Formula & Symmetry & System & Method & Remark & Result \\
\hline
amorphous In-Ga-O with In:Ga = 1:1 & - & O atom (bonded to 2 In and 1 Ga; 3.08 Å from the defect) at interstitial H (charge -1; as a hydroxyl; nearest metals Ga at 2.3 Å, Ga at 2.5 Å, In at 2.5 Å, In at 3.2 Å and In at 3.2 Å) & r²SCAN & not checked against measurements; a learned potential made the glass; metals trap two of the electrons, and in HSE06 such forms are almost never as stable as charge +1; includes a lasting rearrangement of the glass; without the cell's charged background, about 0.2 eV higher per unit of positive charge; with the core hole its sign may differ & initial-state O 1s binding-energy shift (relative to its element's mean in the defect-free film) -0.16 eV; initial-state O 1s binding-energy shift (relative to the same atom without the defect) -0.17 eV \\
amorphous In-Zn-O with In:Zn = 1:3 & - & O atom (bonded to 4 Zn; 3.96 Å from the defect) at an O vacancy (charge 0; the missing O was bonded to 4 Zn; nearest metals Zn at 1.2 Å, Zn at 1.5 Å, Zn at 2.6 Å, Zn at 3.0 Å and Zn at 3.0 Å) & HSE06 on r2SCAN geometries & such values missed their lab check; a learned potential made the glass; it may ionize in a larger cell; includes a lasting rearrangement of the glass & quadrupole coupling C_Q of ¹⁷O -1.69 MHz \\
Si(001)–Si$_4$O$_5$N$_2$ interface & - & O atom (bonded to 2 Si at 1.61 to 1.68 Å with an angle of 119°; 3.2 Å from the defect's centre; 0.6 Å into the Si from the interface) at a Si dangling bond (backed by three Si, a model of the Pb1 centre) with P in place of the Si (charge 0; 0.9 Å into the Si from the interface) in a stack & HSE06 & one small model of the interface & intrinsic-atomic-orbital (IAO) charge of O (ground state) -0.89 e \\
ordered Ga$_{0.75}$Al$_{0.25}$P & P$\bar{4}$3m, #215 & Zr substituting for Ga, ordered phase of the alloy & r²SCAN & the spin is unsure & unpaired electrons (charge +1) 0.0; unpaired electrons (charge 0) 1; unpaired electrons (charge -1) 2; local moment on the Zr atom (charge 0, in its PAW sphere) 0.51 μB; local moment on the Zr atom (charge -1, in its PAW sphere) 0.86 μB \\
a-LaAlO$_3$ & - & reaction La-O + CH3OH → La-OCH3 + H-O of one molecule with one La-O bond, one representative site: d(La–O) = 2.68 Å, attacked La neighbors 6 O, leaving O neighbors 1 Al + 3 La, ∠La–O–X = 92°, 100°, 141° from this bond & transition-state theory on r2SCAN+rVV10 & not checked against measurements; a learned potential made the glass; other bonds change too; the search is unsure in glasses with a metal; the attacked bond doesn't fully break; no tunnelling or back reaction & log10 of the rate constant in s⁻¹ (once the molecule is beside the bond, 400 °C) 7.3; log10 of the rate per bond in s⁻¹ (in equilibrium with the gas at 1 bar, 400 °C) -17.6; log10 of the rate constant in s⁻¹ (once the molecule is beside the bond, 900 °C) 10.0; log10 of the rate per bond in s⁻¹ (in equilibrium with the gas at 1 bar, 900 °C) -8.8 \\
Me-amd adsorbed on Ru(10-15) precovered with 13.3 O per nm² & - & 1.35 nm² cell, Me-amd: N,N'-dimethylacetamidinate & rev-vdW-DF2 & the layer rearranges into a higher form than its reference, and a lower one may exist; the search may have missed a lower arrangement of the layer & net Bader charge on the adsorbate 0.04 e; work function change on adsorption -1.33 eV; highest harmonic wavenumber of the adsorbate 3073 cm-1 \\
reaction Mo(CH2CHCH2)Cp(CO)2* → Mo(cyclo[CCHCHCHCH])(CH2CHCH2)(CO)2* + H* on Mo(110) precovered with 9.1 CO per nm² & - & surface cell area 1.75 nm² & r2SCAN+rVV10//rev-vdW-DF2 & the same calculation in rev-vdW-DF2 missed its lab check on clean surfaces' barriers; the barrier may be far too high, as the path may not begin at the reactant's lowest pose; any barrier to entering the layer is left out & energy of the transition state relative to the gas-phase reactant -1.13 eV \\
diamond cubic Si & - & Cu interstitial defect, charge 0, spin 1/2, about Td symmetry, nucleus: Si with 4 Si at 2.35 to 2.36 Å, 4.78 Å from the atom with the most spin, mean of 4 alike & HSE06 & probably depends on the cell's size; the isotropic part lacks core polarization & principal ²⁹Si hyperfine value (smallest in size) -64.4 MHz; principal ²⁹Si hyperfine value (middle in size) -64.4 MHz; principal ²⁹Si hyperfine value (largest in size) -70.7 MHz \\
gaseous V(OMe)3 & - & name: trimethoxovanadium & binary-encounter-Bethe (BEB) theory on G0W0 levels//ωB97X-D3(BJ) & not checked against measurements & total electron-impact ionization cross section at 50 eV 17.4 Å²; total electron-impact ionization cross section at 70 eV 18.8 Å²; total electron-impact ionization cross section at 100 eV 18.8 Å²; total electron-impact ionization cross section at 200 eV 15.6 Å²; total electron-impact ionization cross section at 500 eV 9.52 Å²; total electron-impact ionization cross section at 1000 eV 5.86 Å² \\
first transition state in the aqueous cleavage of the Si-Sb bond of SiF3-SbH2 (a cluster model of antimony-doped silicon) by HF2⁻ & - & 3 further explicit waters, etchant at 1 mol/L, associative path; at this point: Si-F forms & B3LYP-D4/C-PCM & - & Si-Sb distance (bond to the leaving group) 2.574 Å; magnitude of the imaginary frequency 80 cm-1; Si-F distance (forming bond) 2.336 Å; angle between the forming bond and the bond to the leaving group 79 degrees \\
β-Ga2O3 & C2/m & Sr on Ga's site, charge 0, spin 1/2, on the Ga site with 6 O at a mean 2.00 Å, about C1 symmetry, nucleus: Ga with 6 O at 1.93 to 2.09 Å, 2.09 Å from the atom with the most spin & PBEsol on HSE06 geometries & a lower, rearranged state exists; the sign means little, as η is near 1 & quadrupole coupling eQVzz/h of ⁶⁹Ga -13.1 MHz \\
amorphous oxide with a metal composition of In:Ga:Zn = 1:3:6 & - & Ga atom (bonded to 4 O at 1.83 to 1.93 Å), quenched structure 5, no defects & LAK on r2SCAN geometries & such values missed their lab check; a learned potential made the glass; the sign means little, as η is near 1 & quadrupole coupling C_Q of ⁷¹Ga 10.0 MHz \\
reaction of HCl with In(OH)F(H$_2$O)–NHIn(OH)$_2$(H$_2$O) (model compound for InN) that cleaves the In–N linkage in aqueous solution & - & reactants plus 3 explicit H2O, preformed etchant complex conc. 1 M, incoming group attaches to the metal first & PBE0-D3(BJ)/SMD//B3LYP-D4 & this method missed its lab check; the vibrations don't confirm a saddle; includes the metal's uptake of water; the metal may hold too few waters; forms with a further bridge, which can be much lower, were left out & Gibbs energy of the first transition state relative to the separated reactants (In-Cl forms, 25 °C) -50.4 kJ/mol \\
the reaction 2 Co(iPr-amd)2(g) + SiH2I2(g) → Co2Si(s) + 2 HiPr-amd(g) + 2 CH3CH(CH3)NCCH2(g) + 2 CH3CN(g) + C2H4(g) + 2 H2(g) + 2 HI(g) & - & HiPr-amd: N,N'-diisopropylacetamidine, iPr-amd: N,N'-diisopropylacetamidinate & ωB97M(2) with measured sublimation enthalpies and rev-vdW-DF2's formation energy of the solid & the same calculation in ωB97M-V missed its lab check & reaction enthalpy at 298 K 5.00 eV \\
Al diffusion along the coincidence interface of Cu(111) with Mo(110) & - & matched at 10:8 surface cells, rotated by 5.3°, Mo strained by 0.3% and -1.7% & RPBE & the same calculation in r2SCAN missed its lab check; an idealized interface & segregation energy from its most stable site in bulk Cu (negative if bound) -0.29 eV \\
free-standing (110)-cut membrane of rutile-structured SnO$_2$ (P42/mnm) comprising 4 cationic layers & - & cell: 2×1, cell area: 43 Å², NH$_3$ uptake: 2 per face per cell & r2SCAN on r2SCAN+rVV10 geometries & not checked against measurements; sensitive to the arrangement of H & magnitude of the difference between its faces' vacuum levels 0.00 eV \\